Calculated properties

Formula; Case; Theory; Remark; Energy of the final state relative to the neutral site alone and H2O in the gas [eV]
oxygen vacancy near the Si4O5N2/Si(001) interface; 0.3 Å into the amorphous Si4O5N2 from interface 1, total charge 0, reaction: Si-Si + H2O → Si-OH + H-Si; HISS; "one path at one site in one model; an end point may not be fully relaxed; the path dips below its end; not checked against measurements"; 0.75
regular network Zn-O bond near the interface of a-InGaZn4O7 with an a-Al2O3 overlayer; 0.1 Å into the amorphous InGaZn4O7 from interface 2, total charge 0, reaction: Zn-O + H2O → Zn-OH + H-O; r²SCAN+rVV10; "one path at one site in one model; the bonds that change differ from those named; an end point may not be fully relaxed; the path dips below its end; not checked against measurements"; 0.35
regular Si-O bond near the interface of SiO2 on Si0.75Ge0.25(001) strained to Si; 0.6 Å into the Si0.75Ge0.25 from interface 1, total charge 0, reaction: Si-O + H2O → Si-OH + H-O; r²SCAN; "one path at one site in one model; the products have a lower arrangement; not checked against measurements"; 1.36